Calculated properties

| Crystal | Symmetry | System | Method | Calculated band gap [eV] |
|---|---|---|---|---|
| Bi2Ge2O7 | C2/m, no. 12 | 12 GPa | r2SCAN+SOC | 2.44 |